{"compound": "monoclinic ScYN2", "space_group": "#5", "system": "P atom occupying a N lattice site (site 1 of 3), 1 of 24 replaced", "method": "HSE06", "substitutional energy [eV]": 2.4}
{"compound": "A15 Nb3Si", "system": "Mg atom occupying a Nb lattice site, 1 of 24 replaced", "method": "r²SCAN", "substitutional energy [eV]": 0.9}
{"compound": "monoclinic Al2Ga3P4Sb", "space_group": "#8", "system": "Sn atom occupying an Al lattice site (next to 4 P), 1 of 6 replaced", "method": "LDA", "remark": "doubtful: it includes the strain energy of another functional's geometry", "substitutional energy [eV]": 2.0}
{"compound": "orthorhombic GaCaSrSi", "space_group": "#38", "system": "W atom occupying a Ca lattice site, 1 of 7 replaced", "method": "rev-vdW-DF2", "substitutional energy [eV]": 4.1}
{"compound": "rhombohedral InYSe3", "space_group": "#160", "system": "As atom occupying a Se lattice site (next to 1 In), 1 of 21 replaced", "method": "r²SCAN+rVV10+SOC", "remark": "doubtful: it includes the strain energy of another functional's geometry", "substitutional energy [eV]": 2.4}
{"compound": "In3GaAs4", "space_group": "Pmm2", "system": "Si substituting for In (site 2 of 2), 1 in 12", "method": "r²SCAN+rVV10+SOC", "remark": "doubtful: it includes the strain energy of another functional's geometry", "substitutional energy [eV]": 1.5}
{"compound": "tetragonal Ir8Cr", "space_group": "#139", "system": "Zn atom occupying an Ir lattice site (next to 1 Cr and 11 Ir), 1 of 24 replaced", "method": "PBEsol", "substitutional energy [eV]": 0.5}
{"compound": "ST12 germanium", "system": "substitutional Mn atom (site 1 of 2), 1 of 48 replaced", "method": "GAM", "remark": "doubtful: it includes the strain energy of another functional's geometry", "substitutional energy [eV]": 1.8}
{"compound": "Mg14ZrAl", "space_group": "Amm2", "system": "Au substituting for Mg (site 5 of 7), 1 in 28", "method": "r²SCAN", "substitutional energy [eV]": -1.2}
{"compound": "triclinic SnLa6P2Se3", "space_group": "#2", "system": "S atom occupying a Se lattice site (site 1 of 2), 1 of 9 replaced", "method": "PBEsol", "substitutional energy [eV]": -0.4}
{"compound": "alpha-tungsten diphosphide", "system": "S atom occupying a P lattice site (8-fold site), 1 of 24 replaced", "method": "SOGGA", "remark": "doubtful: it includes the strain energy of another functional's geometry", "substitutional energy [eV]": 0.6}
{"compound": "Sr2AgAuO4", "space_group": "C2/m", "system": "Ca substituting for Sr, 1 in 6", "method": "optB88-vdW", "remark": "doubtful: it includes the strain energy of another functional's geometry", "substitutional energy [eV]": -0.2}
{"compound": "monoclinic Al5GaAs5Sb", "space_group": "#6", "system": "Se atom occupying an As lattice site (site 5 of 5), 1 of 20 replaced", "method": "PET-OMat-S (machine-learned potential)", "substitutional energy [eV]": -0.2}
{"compound": "rhombohedral Al3Ga4P7", "space_group": "#146", "system": "Ge atom occupying a P lattice site (site 3 of 3), 1 of 21 replaced", "method": "rev-vdW-DF2", "remark": "doubtful: it includes the strain energy of another functional's geometry", "substitutional energy [eV]": 1.7}
{"compound": "Ta2PdSe6", "space_group": "C2/m", "system": "S substituting for Se (site 2 of 3), 1 in 18", "method": "PET-OMat-S (machine-learned potential)", "remark": "doubtful: it includes the strain energy of another functional's geometry", "substitutional energy [eV]": -0.2}
{"compound": "trigonal Al2LaCaSi2", "space_group": "#164", "system": "Zr atom occupying a Ca lattice site, 1 of 4 replaced", "method": "PBEsol", "substitutional energy [eV]": -0.1}